orthorhombic LiCr₂N₃ (No. 44) by PBEsol → formation energy -0.57 eV per atom
trigonal GaTi₃N₄ (No. 156) by r2SCAN → formation energy -1.58 eV per atom
tetragonal Mn₂Ni₄Al₃ (No. 139) by r2SCAN → total magnetic moment per atom 0.00 μ_B/atom
BaIr5B3 (P4/nbm) by r2SCAN → total magnetic moment per atom 0.00 μ_B/atom
tetragonal La₃Ni₂B₂N₃ (No. 139) by r2SCAN+DMFT at 600 K with a fixed double counting → spectral weight on magnetic ions normalised to the total at the poorer edge of the DMFT energy gap, assigned 0 if there is no gap or a broad band sets it 0.00 %
triclinic CoMo₃Te₄ (No. 2) by r2SCAN+rVV10 → rigidity modulus 27 GPa, Young's modulus 68 GPa
Pd3InSi4 (P-1) by r2SCAN → formation energy -0.35 eV per atom
monoclinic ordered InTe₀.₅S₂.₅ (No. 14) by r2SCAN+rVV10 → total magnetic moment per atom 0.00 μ_B/atom